With r²SCAN, we obtain for Hf₄CN₃ [Pm3̄m] a field gradient Vzz (C) of 0.00 ×10²¹ V/m², a field gradient Vzz (N) of 0.30 ×10²¹ V/m², a field gradient's asymmetry (N) of 0.00, a quadrupole coupling size (N) of 0.149 MHz and a highest NQR line (N) of 0.112 MHz. With r²SCAN, we obtain for Hf3P [P42/n] a field gradient Vzz (P) of 0.98 ×10²¹ V/m² and a field gradient's asymmetry (P) of 0.87. With r2SCAN+U, we obtain for V₆CrSb₃O₂₄ [R3] a field gradient Vzz (Cr) of -0.21 ×10²¹ V/m², a field gradient's asymmetry (Cr) of 0.00, a quadrupole coupling size (Cr) of 0.767 MHz and a highest NQR line (Cr) of 0.383 MHz. Calculations on HgAsF₇ [P2₁/c] with r2SCAN+rVV10 yield a field gradient Vzz (As) of 1.36 ×10²¹ V/m², a field gradient's asymmetry (As) of 0.69, a quadrupole coupling size (As) of 10.2 MHz and a highest NQR line (As) of 5.50 MHz. With r²SCAN, we obtain for AgRh₄La₆ [Cmcm] a field gradient Vzz (Ag) of 1.73 ×10²¹ V/m² and a field gradient's asymmetry (Ag) of 0.08. With r2SCAN+rVV10, we obtain for C₁₄H₁₂BrNO [P2₁] a field gradient Vzz (O) of 17.4 ×10²¹ V/m², a field gradient's asymmetry (O) of 0.67, a quadrupole coupling size (O) of 10.8 MHz, a highest NQR line (O) of 3.01 MHz, a field gradient Vzz (N) of -7.83 ×10²¹ V/m² and a field gradient's asymmetry (N) of 0.13. With r²SCAN, we obtain for AlGaAg₂O₄ [P3̄m1] a field gradient Vzz (Ag) of -17.4 ×10²¹ V/m², a field gradient's asymmetry (Ag) of 0.00, a field gradient Vzz (Ga) of 2.40 ×10²¹ V/m², a field gradient's asymmetry (Ga) of 0.00, a quadrupole coupling size (Ga) of 9.94 MHz and a highest NQR line (Ga) of 4.97 MHz. With r²SCAN, we obtain for In₆Ni₅Y₇Ge₃ [P6̄] a field gradient Vzz (Ge) of 10.7 ×10²¹ V/m², a field gradient's asymmetry (Ge) of 0.14, a quadrupole coupling size (Ge) of 50.6 MHz and a highest NQR line (Ge) of 8.43 MHz. Calculations on BiPtScO6 [P42nm] with r²SCAN yield a field gradient Vzz (Bi) of 15.6 ×10²¹ V/m², a field gradient's asymmetry (Bi) of 0.59, a quadrupole coupling size (Bi) of 160 MHz, a highest NQR line (Bi) of 25.8 MHz, a field gradient Vzz (Sc) of 2.41 ×10²¹ V/m² and a field gradient's asymmetry (Sc) of 0.83. With r²SCAN, we obtain for Chevrel-phase Mo₆ErSe₈ a field gradient Vzz (Mo) of 3.26 ×10²¹ V/m², a field gradient's asymmetry (Mo) of 0.93, a quadrupole coupling size (Mo) of 1.73 MHz and a highest NQR line (Mo) of 0.464 MHz. Calculations on Al₇Cu₅Y [Imm2] with r²SCAN yield a field gradient Vzz (Y) of 0.24 ×10²¹ V/m² and a field gradient's asymmetry (Y) of 0.52. Calculations on Cu₂YbCa₂O₄Br₂ [I4/mmm] with r2SCAN+U+rVV10 yield a field gradient Vzz (Br) of -2.54 ×10²¹ V/m², a field gradient's asymmetry (Br) of 0.03, a quadrupole coupling size (Br) of 19.0 MHz and a highest NQR line (Br) of 9.48 MHz.